First-principles data

Calculations on Ba3Mo2O7 (space group I4/mmm) with PBE (remark: doubtful: it includes the strain energy of another functional's geometry) yield a formation energy of -2.40 eV per atom. Calculations on TaSiC₂ (space group No. 156) with MACE-MPA-0 (machine-learned potential) yield a formation energy of -0.07 eV per atom. With r2SCAN, we obtain for MoMn (space group No. 123) (remark: doubtful: it includes the strain energy of another functional's geometry) a formation energy of 0.28 eV per atom. With PBE, we obtain for Pb₃GeSn₂ (space group No. 156) a formation energy of 0.17 eV per atom. Calculations on SnSb₇ (space group No. 148) with LDA yield a formation energy of 0.09 eV per atom. With LAK, we obtain for TaVN₂ (space group No. 25) a formation energy of -1.21 eV per atom. In experiments on FeSe (P4/nmm), the formation enthalpy is -75.3 kJ/mol (298 K). With LDA, we obtain for FeSe (space group No. 129) (remark: doubtful: it includes the strain energy of another functional's geometry) a formation energy of -0.34 eV per atom. Calculations on LaAl₃C₃ (space group No. 194) with PBEsol yield a formation energy of -0.18 eV per atom. Calculations on FePtSe2 (space group P-3m1) with PBE yield a formation energy of -0.03 eV per atom. With r2SCAN, we obtain for Ni2GeSi (space group Pmn21) (remark: doubtful: it includes the strain energy of another functional's geometry) a formation energy of -0.36 eV per atom. Calculations on Lu₂CdS₄ (space group No. 227) with LAK (remark: doubtful: it includes the strain energy of another functional's geometry) yield a formation energy of -2.00 eV per atom. With LDA, we obtain for YInN₂ (space group No. 156) (remark: doubtful: it includes the strain energy of another functional's geometry) a formation energy of -1.07 eV per atom. With WC, we obtain for GeC (space group No. 156) (remark: doubtful: it includes the strain energy of another functional's geometry) a formation energy of 0.42 eV per atom. With PET-MAD-S 1.6 (machine-learned potential), we obtain for SrMgCl₄ (space group No. 166) a formation energy of -2.33 eV per atom. With PBEsol, we obtain for Cd₂WGeO₆ (space group No. 146) a formation energy of -1.52 eV per atom. Calculations on ordered SnS₀.₅Se₀.₅ (space group No. 31) with PET-MAD-S 1.6 (machine-learned potential) (remark: doubtful: it includes the strain energy of another functional's geometry) yield a formation energy of -0.47 eV per atom. With SCAN, we obtain for Ba₆PbSnO₂ (space group No. 123) (remark: doubtful: it includes the strain energy of another functional's geometry) a formation energy of -1.56 eV per atom. With LDA, we obtain for CuGaAl (space group Pmmm) a formation energy of -0.03 eV per atom. Calculations on TaW₂Co₈Ni (space group No. 25) with PBE yield a formation energy of -0.13 eV per atom. With SevenNet-l3i5 (machine-learned potential), we obtain for PbCaZrHfO₆ (space group No. 216) a formation energy of -2.81 eV per atom. With RPBE, we obtain for HfSn₃C₄ (space group No. 215) (remark: doubtful: it includes the strain energy of another functional's geometry) a formation energy of 0.51 eV per atom. Calculations on LiBiZr2O6 (space group P4/mmm) with PBE yield a formation energy of -2.42 eV per atom. Calculations on NaLaW₂Se₈ (space group No. 82) with PBE (remark: doubtful: it includes the strain energy of another functional's geometry) yield a formation energy of -0.61 eV per atom. With rev-vdW-DF2, we obtain for ordered WGe₀.₂Si₁.₈ (space group No. 42) (remark: doubtful: it includes the strain energy of another functional's geometry) a formation energy of -0.17 eV per atom. With PBE, we obtain for NaLaSn2O6 (space group I-42m) a formation energy of -2.06 eV per atom. Calculations on Ca₃Ti₂SnO₉ (space group No. 123) with MACE-MPA-0 (machine-learned potential) yield a formation energy of -2.89 eV per atom. Calculations on TiTaSiGe (space group Pmmm) with PET-OMAD-S (machine-learned potential) yield a formation energy of -0.41 eV per atom. Calculations on Ce₂AuO₄ (space group No. 139) with PBEsol yield a formation energy of -2.45 eV per atom. Calculations on ordered Hf₀.₅Ti₀.₅N (space group No. 160) with PBE (remark: doubtful: it includes the strain energy of another functional's geometry) yield a formation energy of -1.37 eV per atom. Calculations on MnCd₄S₅ (space group No. 156) with PBE yield a formation energy of -0.62 eV per atom. With r2SCAN+D3(BJ), we obtain for Ba6GaN5 (space group P63/mcm) a formation energy of -0.67 eV per atom. With PBE, we obtain for Hf₂SnO₆ (space group No. 71) (remark: doubtful: it includes the strain energy of another functional's geometry) a formation energy of -2.76 eV per atom.